Computed values

When a Pt dopant on an Ir site (Pt_Ir) in rhombohedral La2MnIr3 (R-3m, #166) (site fraction 1/12) is calculated with DFT-r2SCAN, the average DOS within approximately ±0.4 eV of the Fermi level is 0.642 states/eV per atom, the DOS spin polarization near EF is -6.15 %, the total magnetic moment per cell is 14.02 μ_B and the largest local magnetic moment (spin contribution) is 3.712 μ_B. We ran r2SCAN+rVV10 on a Bi dopant on a Si site (Bi_Si) in Cr3Si-type Nb3Si (dopant: Bi, 25%) and found that its average DOS within approximately ±0.4 eV of the Fermi level is 0.962 states/eV per atom. We ran HISS on rhombohedral BaAg3Te3 (R-3, #148) and found that its average DOS within approximately ±0.4 eV of the Fermi level is 0.509 states/eV per atom. We ran HLE17 on orthorhombic Mg3Pt4Cd (Fmmm, #69) and found that its average DOS within approximately ±0.4 eV of the Fermi level is 0.237 states/eV per atom. We ran r2SCAN+SOC on a Ta dopant on a vanadium site (Ta_V) in rhombohedral Zr2V3Cr (R-3m, #166) (site fraction 1/12) and found that its average DOS within approximately ±0.4 eV of the Fermi level is 1.326 states/eV per atom. We ran DFT-PBEsol on rhombohedral BaRh2Sb (R-3m, #166) and found that its average DOS within approximately ±0.4 eV of the Fermi level is 0.511 states/eV per atom. We ran DFT (LDA) on a Cu dopant on an Ag site (Cu_Ag) in orthorhombic Au3Ag (Cmmm, #65) (site fraction 1/8) and found that its average DOS within approximately ±0.4 eV of the Fermi level is 0.269 states/eV per atom. We ran DFT-PBEsol on a neutral vacancy on the Si sublattice (v_Si) (next to 4 Si, 2 Ta, 1 Ti and 1 V) in monoclinic TiTa2VSi8 (C2, #5) (periodic cell with 36 atoms) and found that its average DOS within approximately ±0.4 eV of the Fermi level is 0.449 states/eV per atom. We ran DFT-HSE06 on a neutral vacancy on the Ge sublattice (V_Ge) (site 3 of 3) in tetragonal Ba2Pt3PdGe4 (P-4m2, #115) (periodic cell with 30 atoms) and found that its average DOS within approximately ±0.4 eV of the Fermi level is 0.365 states/eV per atom. We ran DFT-PBEsol on tetragonal Ta3WMo4 (P4/mmm, #123) and found that its average DOS within approximately ±0.4 eV of the Fermi level is 0.557 states/eV per atom. When orthorhombic Sc6Au5Ga (Cmmm, #65) is calculated with vdW-DF3-opt1, the average DOS within approximately ±0.4 eV of the Fermi level is 0.795 states/eV per atom. When an As dopant on a S site (As_S) (next to 3 Mo) in hexagonal MoTaS4 (P-6m2, #187) (site fraction 1/16) is calculated with r2SCAN+rVV10, the average DOS within approximately ±0.4 eV of the Fermi level is 0.487 states/eV per atom. When neutral Ta on the Ti site (Ta_Ti) in trigonal Sr3TaTi2O9 (P-3m1, #164) (periodic cell with 45 atoms) is calculated with DFT-HSE06, the average DOS within approximately ±0.4 eV of the Fermi level is 0.180 states/eV per atom. When Cu substituting for Ag in MgY2Ag (Fm-3m) (1 in 8) is calculated with DFT-HSE06, the average DOS within approximately ±0.4 eV of the Fermi level is 0.711 states/eV per atom. When Pb6S5 (C2/m) is calculated with DFT-r2SCAN, the average DOS within approximately ±0.4 eV of the Fermi level is 0.150 states/eV per atom, the Hill-averaged shear modulus GH is 19.31 GPa, the isotropic Young's modulus in the Voigt–Reuss–Hill (VRH) scheme is 50.81 GPa, the Hill-averaged Poisson ratio is 0.316, the polycrystalline longitudinal sound velocity is 3.066 km s⁻¹ and the transverse acoustic velocity vT in polycrystalline form is 1.592 km s⁻¹. We ran HSE12s on a neutral vacancy on the Pt sublattice (V_Pt) in tetragonal Ir3PtAl4 (P4/mmm, #123) (periodic cell with 32 atoms) and found that its average DOS within approximately ±0.4 eV of the Fermi level is 0.151 states/eV per atom. When cubic Zr6GaBi (Pm-3, #200) is calculated with DFT-r2SCAN, the average DOS within approximately ±0.4 eV of the Fermi level is 1.150 states/eV per atom. We ran DFT-HSE06 on an Y dopant on a Eu site (Y_Eu) in cubic EuPt4In (F-43m, #216) (site fraction 1/4) and found that its average DOS within approximately ±0.4 eV of the Fermi level is 0.374 states/eV per atom, its DOS spin polarization near EF is 16.32 %, its total magnetic moment per cell is 20.37 μ_B and its largest local magnetic moment (spin contribution) is 6.872 μ_B. When F substituting for O (2-fold site) in Ba5V5O14 (P-3m1) (1 in 14) is calculated with DFT-PBEsol, the average DOS within approximately ±0.4 eV of the Fermi level is 0.405 states/eV per atom, the DOS spin polarization near EF is 66.19 %, the total magnetic moment per cell is 6 μ_B and the largest local magnetic moment (spin contribution) is 1.347 μ_B. When orthorhombic copper germanide is calculated with r2SCAN-L, the average DOS within approximately ±0.4 eV of the Fermi level is 0.263 states/eV per atom. When a La dopant on a Ca site (La_Ca) (next to 6 As and 6 Cu) in trigonal Ca3Cu2Ni2As4 (P-3m1, #164) (site fraction 1/9) is calculated with r2SCAN+rVV10, the average DOS within approximately ±0.4 eV of the Fermi level is 0.363 states/eV per atom. When Ru4BeSn7 (Cm) (middle pair) is calculated with DFT-r2SCAN, the average DOS within approximately ±0.4 eV of the Fermi level is 0.547 states/eV per atom. We ran r2SCAN+SOC on a neutral interstitial C atom (C_i) in monoclinic In5Te6 (C2/m, #12) (periodic cell with 33 atoms) and found that its average DOS within approximately ±0.4 eV of the Fermi level is 0.259 states/eV per atom. We ran HISS on an Ag dopant on an In site (Ag_In) in trigonal LaInAl (P31m, #157) (site fraction 1/9) and found that its average DOS within approximately ±0.4 eV of the Fermi level is 0.445 states/eV per atom.